Formula & Space group & Case & Functional & Calculated band gap [eV] \\
\hline
Mo4AlS8 & F-43m & - & DFT (PBE) & 0.00 \\
Bi$_{2}$Zn$_{3}$MgS & P4/mmm & - & AM05 & 0.00 \\
PZT 50/50 & I4mm & - & r²SCAN0 & 4.70 \\
ZrCe$_{2}$O$_{6}$ & P-3m1 & (0001) biaxial strain, ε = +1.6% & HSE06 hybrid DFT & 3.27 \\